Simulation summary

KZnSb (space group P-6m2), (11-20) surface, 4.5 Å film | optPBE-vdW | IP 3.4 eV
Cr6N2AsP (space group I-42m) | PET-OMat-S (machine-learned potential) | transverse wave speed c_T in a polycrystalline solid 3.847 km s⁻¹ | Debye temperature from elastic constants 575.9 K
InAl2Ga3Se5S (space group Cm) | LDA | average electron effective mass 0.14 m_e
layered LiMoO₂ (space group R3̄m), (101̄0) facet, slab thickness = 5.6 Å | PBEsol+DMFT | largest persistent d-electron local moment in the paramagnet 0.385 Bohr magnetons | maximum instantaneous local moment of a d shell 1.742 Bohr magnetons | mass enhancement m*/m 1.229
monoclinic Y₃Cu₄Si₂ (space group C2/m) | GAM (remark: doubtful: it includes the strain energy of another functional's geometry) | formation energy per atom -0.3 eV per atom
trigonal Hf₂TaSnS₈ (space group P3m1), Ti substituting for Hf (TiHf) (site 2 of 2), on 1 of 8 sublattice sites | r2SCAN (remark: doubtful: it includes the strain energy of another functional's geometry) | substitution energy E_sub 1.0 eV
rhombohedral TaAlCo₃Cu (space group R3m) | PBEsol | magnetization M 0.2 Bohr magnetons per atom
Ti5Ni7 (space group P-3m1) | PET-OMat-S (machine-learned potential) | formation energy per atom -0.4 eV per atom
orthorhombic Sc₃Hf₄Zr₄ (space group Immm), (001) facet, slab thickness = 17.4 Å | r2SCAN | surface energy σ 2.0 J m⁻²
hexagonal GeSi₅ (space group P6̄m2), neutral O interstitial (Oᵢ), 48 atoms per supercell | r2SCAN | calculated widest gap in the density of states around E_F 0.518 eV | calculated occupied-unoccupied gap 0.518 eV
TaNb4Mo5 (space group P4/mmm), (110) surface, 9.0 Å film | HISS | work function Φ 4.7 eV
orthorhombic Pt₄Pd₅Zn (space group Pmmm) | PET-MAD-S 1.6 (machine-learned potential) | Hill shear modulus 39.46 GPa | VRH-averaged elastic modulus E 110.5 GPa | Poisson's ratio (Hill) 0.401 | v_L (polycrystal) 3.944 km s⁻¹ | transverse wave speed c_T in a polycrystalline solid 1.605 km s⁻¹ | Debye temperature from elastic constants 219.7 K